DFT results

crystal	space group	theory	result	observed
CsZn4Ga5Se12	P1	r2SCAN+rVV10	density 5.16 g/cm³; energy above competing phases -8 meV/atom; cohesive energy 3.36 eV/atom	-
molybdenum sulfide selenide (MoSeS)	P-6m2	r²SCAN	density 5.65 g/cm³; energy above competing phases 14 meV/atom; cohesive energy 4.55 eV/atom	-
ReAg6Al2	I4/mmm	GGA-PBEsol	density 10.28 g/cm³; energy above competing phases 85 meV/atom; states at Fermi level 0.33 per eV per atom	-
Sr3P2H4	Pna2_1	r2SCAN+rVV10	density 3.13 g/cm³; energy above competing phases 40 meV/atom; cohesive energy 3.27 eV/atom	-
Cs2Au3	Cmce	r2SCAN+rVV10	density 9.22 g/cm³; cohesive energy 2.89 eV/atom; states at Fermi level 0.33 per eV per atom	-
NdAgO2	R-3m	r²SCAN	density 6.37 g/cm³; energy above competing phases 22 meV/atom	-
VSiSe3	R-3	r2SCAN+rVV10	density 4.74 g/cm³; energy above competing phases 28 meV/atom; cohesive energy 4.29 eV/atom	-
Ba2Au3Zn	P6/mmm	r²SCAN	density 9.15 g/cm³; energy above competing phases -1 meV/atom; cohesive energy 3.35 eV/atom; states at Fermi level 0.62 per eV per atom	-
BaSc35As25S10	Pmmm	r²SCAN	density 4.50 g/cm³; energy above competing phases 32 meV/atom; cohesive energy 5.17 eV/atom; states at Fermi level 0.26 per eV per atom	-
Ni23Ge6Se4	C222	r2SCAN+rVV10	density 8.56 g/cm³; energy above competing phases 21 meV/atom; cohesive energy 4.76 eV/atom; states at Fermi level 0.38 per eV per atom	-
Mn8Co15AuSn8	F-43m	r²SCAN	density 9.47 g/cm³; energy above competing phases 13 meV/atom; cohesive energy 4.07 eV/atom; states at Fermi level 0.31 per eV per atom	-
RbScTe2	R-3m	r2SCAN+rVV10	density 4.74 g/cm³; cohesive energy 3.98 eV/atom	-
Ge5O(AsO4)6	R-3	r²SCAN	density 3.97 g/cm³; energy above competing phases 15 meV/atom; cohesive energy 4.45 eV/atom	-
Ag2CdSn3Se2S6	R-3m	r2SCAN+rVV10	density 5.30 g/cm³; energy above competing phases -10 meV/atom; cohesive energy 3.48 eV/atom	-
Sc9V6C14	C2/m	r²SCAN	density 4.40 g/cm³; energy above competing phases 12 meV/atom; cohesive energy 6.53 eV/atom; states at Fermi level 0.34 per eV per atom	-
indium phosphate (InPO4)	Imma	r²SCAN	density 4.14 g/cm³; energy above competing phases 46 meV/atom; cohesive energy 5.07 eV/atom	InPO4 (orthorhombic, Cmcm): density 4.9 g/cm³ (298 K)